First-principles data

Task: estimate the MACE-MPA-0+D3(BJ) (machine-learned potential) result for rhombohedral molybdenum disulfide (+2.25% (0001) biaxial strain).
Answer: ΔE vs. the undeformed cell 19.64 meV atom⁻¹ and average in-plane normal stress (+ tensile, − compressive) 7.526 GPa

Q: What does AM05 give for cubic tungsten trioxide (+0.5% (001) biaxial strain)?
A: The ΔE vs. the undeformed cell is 1.276 meV atom⁻¹ and the average in-plane normal stress (+ tensile, − compressive) is 3.362 GPa.

Task: estimate the PET-MAD-S 1.6 (machine-learned potential) result for Hf3MoN4 (Pmn2_1) (+2.4% [001] uniaxial strain).
Answer: ΔE vs. the undeformed cell 8.847 meV atom⁻¹ and uniaxial tensile stress (negative in compression) 10.46 GPa

Task: estimate the MACE-MPA-0 (machine-learned potential) result for ordered Sn0.75Ge0.25 (C2/c) (-3.6% (001) biaxial strain).
Answer: ΔE vs. the undeformed cell 14.47 meV atom⁻¹ and average in-plane normal stress (+ tensile, − compressive) -2.523 GPa

Task: estimate the PBEsol result for tetragonal barium titanate (-0.75% (100) biaxial strain).
Answer: ΔE vs. the undeformed cell 1.341 meV atom⁻¹ and average in-plane normal stress (+ tensile, − compressive) -2.012 GPa

Task: estimate the PW91 result for InGaSb2 (P3m1) (-2% biaxial strain in the (0001) plane).
Answer: ΔE vs. the undeformed cell 8.717 meV atom⁻¹ and average in-plane normal stress (+ tensile, − compressive) -1.992 GPa

Q: What does CHGNet 0.3.0 (machine-learned potential) give for cadmium metastannate (R32) (-1.6% (11-20) biaxial strain)?
A: The ΔE vs. the undeformed cell is 2.600 meV atom⁻¹ and the average in-plane normal stress (+ tensile, − compressive) is -2.009 GPa.

Q: What does Stillinger-Weber (force field) give for HgCd2S2Se (P3m1) (sheared by +4.5% between the [0001] and [11-20] axes)?
A: The ΔE vs. the undeformed cell is 4.744 meV atom⁻¹ and the shear stress τ is 1.305 GPa.

Task: estimate the SevenNet-l3i5 (machine-learned potential) result for CoAgCuPd (P3m1) (+0.8% (0001) biaxial strain).
Answer: ΔE vs. the undeformed cell 1.271 meV atom⁻¹ and average in-plane normal stress (+ tensile, − compressive) 1.612 GPa

Q: What does PET-OMat-S (machine-learned potential) give for YSc7N8 (P2/m) (-1.5% (001) biaxial strain)?
A: The ΔE vs. the undeformed cell is 7.654 meV atom⁻¹ and the average in-plane normal stress (+ tensile, − compressive) is -6.958 GPa.

Task: estimate the PBEsol result for InGaMgO4 (R3m) (+0.5% [0001] uniaxial strain).
Answer: ΔE vs. the undeformed cell 0.122 meV atom⁻¹ and uniaxial tensile stress (negative in compression) 0.853 GPa

Q: What does rigid-ion Morse (force field) give for TiGeSiO6 (P2) (-3.6% [001] uniaxial strain)?
A: The ΔE vs. the undeformed cell is 5.864 meV atom⁻¹ and the uniaxial tensile stress (negative in compression) is -3.068 GPa.

Task: estimate the EDIP (force field) result for 21R-silicon carbide (R3m) (+1% (11-20) biaxial strain).
Answer: ΔE vs. the undeformed cell 3.152 meV atom⁻¹ and average in-plane normal stress (+ tensile, − compressive) 4.815 GPa

Q: What does PET-OMat-S (machine-learned potential) give for TiTa2NbO8 (Immm) (+3% strain along [100], no Poisson relaxation)?
A: The ΔE vs. the undeformed cell is 8.661 meV atom⁻¹ and the uniaxial tensile stress (negative in compression) is 7.668 GPa.

Task: estimate the PET-OMat-S (machine-learned potential) result for TaTiSi2 (Cmmm) (-2% biaxial strain in the (001) plane).
Answer: ΔE vs. the undeformed cell 7.539 meV atom⁻¹ and average in-plane normal stress (+ tensile, − compressive) -4.120 GPa

Q: What does PBE give for NaBaHfBiO6 (F-43m) (-1.5% [110] uniaxial strain)?
A: The ΔE vs. the undeformed cell is 2.024 meV atom⁻¹ and the uniaxial tensile stress (negative in compression) is -2.896 GPa.

Task: estimate the LDA result for lithium hafnate (C2/m) (+3% (001) biaxial strain).
Answer: ΔE vs. the undeformed cell 18.49 meV atom⁻¹ and average in-plane normal stress (+ tensile, − compressive) 9.531 GPa

Task: estimate the SevenNet-l3i5 (machine-learned potential) result for TaSiC2 (P3m1) (-3.6% uniaxial strain along [0001]).
Answer: ΔE vs. the undeformed cell 12.13 meV atom⁻¹ and uniaxial tensile stress (negative in compression) -8.618 GPa

Q: What does PET-OMat-S (machine-learned potential) give for germanium monosulfide (R3m) (-1.5% (0001) biaxial strain) (remark: doubtful: it relaxed to a cell whose proportions differ from the given one's by over 8%)?
A: The ΔE vs. the undeformed cell is 1.402 meV atom⁻¹ and the average in-plane normal stress (+ tensile, − compressive) is -0.719 GPa.

Task: estimate the PBE result for TiSiC2 (P63mc) (-1% biaxial strain in the (0001) plane).
Answer: ΔE vs. the undeformed cell 2.551 meV atom⁻¹ and average in-plane normal stress (+ tensile, − compressive) -3.491 GPa

Task: estimate the rVV10 result for SnHgSeTe (Pm) (+1.6% equibiaxial strain in (100), other strain components zero).
Answer: ΔE vs. the undeformed cell 3.719 meV atom⁻¹ and average in-plane normal stress (+ tensile, − compressive) 1.202 GPa

Q: What does vdW-DF2 give for ordered CdSe0.5Te0.5 (R3m) (-3% (0001) biaxial strain)?
A: The ΔE vs. the undeformed cell is 12.46 meV atom⁻¹ and the average in-plane normal stress (+ tensile, − compressive) is -1.865 GPa.

Q: What does PET-MAD-S 1.6 (machine-learned potential) give for Tl3GeF7 (P4/mbm) (-0.8% (001) biaxial strain)?
A: The ΔE vs. the undeformed cell is 0.304 meV atom⁻¹ and the average in-plane normal stress (+ tensile, − compressive) is -0.356 GPa.

Task: estimate the PBEsol result for ordered NbAs0.25P0.75 (C2) (+3% strain along [010], no Poisson relaxation).
Answer: ΔE vs. the undeformed cell 10.97 meV atom⁻¹ and uniaxial tensile stress (negative in compression) 7.465 GPa

Q: What does PET-OMat-S+D3(BJ) (machine-learned potential) give for ordered WS0.5Se1.5 (P3m1) (-1% [1-100] uniaxial strain)?
A: The ΔE vs. the undeformed cell is 1.157 meV atom⁻¹ and the uniaxial tensile stress (negative in compression) is -1.938 GPa.

Q: What does rigid-ion Morse (force field) give for TiSi2O6 (C222) (+2% equibiaxial strain in (001), other strain components zero)?
A: The ΔE vs. the undeformed cell is 9.274 meV atom⁻¹ and the average in-plane normal stress (+ tensile, − compressive) is 4.634 GPa.

Q: What does PET-OMAD-S (machine-learned potential) give for GeSiO4 (Cmmm) (-1.6% uniaxial strain along [100])?
A: The ΔE vs. the undeformed cell is 3.407 meV atom⁻¹ and the uniaxial tensile stress (negative in compression) is -8.091 GPa.

Q: What does r2SCAN+D3(BJ) give for Ti2Sn2S5Se3 (Pm) (-0.8% uniaxial strain along [100])?
A: The ΔE vs. the undeformed cell is 0.412 meV atom⁻¹ and the uniaxial tensile stress (negative in compression) is -0.790 GPa.

Task: estimate the PBE result for GeSiS4 (I-4) (-1.5% uniaxial strain along [001]).
Answer: ΔE vs. the undeformed cell 0.381 meV atom⁻¹ and uniaxial tensile stress (negative in compression) -0.304 GPa

Task: estimate the WC result for a sheet of GaAsP2 (-0.75% uniaxial strain along the shortest lattice vector).
Answer: ΔE vs. the undeformed cell 0.462 meV atom⁻¹ and in-plane uniaxial stress (+ tensile, − compressive) -0.579 N/m

Task: estimate the GFN1-xTB (tight binding) result for ordered InAs0.8Sb0.2 (I-4m2) (sheared by +2.25% between the [100] and [001] axes).
Answer: ΔE vs. the undeformed cell -6.080 meV atom⁻¹ and shear stress τ 0.233 GPa

Q: What does PET-MAD-S 1.6 (machine-learned potential) give for Ti4C3N (Pm-3m) (+1.6% equibiaxial strain in (001), other strain components zero)?
A: The ΔE vs. the undeformed cell is 9.615 meV atom⁻¹ and the average in-plane normal stress (+ tensile, − compressive) is 9.178 GPa.